First-principles data

Crystal & Space group & System & Theory & Remark & Net magnetic moment [μB per atom] \\
\hline
tetragonal Mn₂NiSi & I4̄m2 & - & DFT-PBEsol & doubtful & 0.1 \\
tetragonal VFe₃N & P4/mmm & under biaxial strain of -0.5% in the (110) plane & DFT-r2SCAN & doubtful & 1.2 \\
FePdNiPt & P4/mmm & -2.4% biaxial strain in the (001) plane & DFT-PBEsol & - & 1.1 \\
Fe4STe3 & Amm2 & - & DFT (LDA) & - & 1.0 \\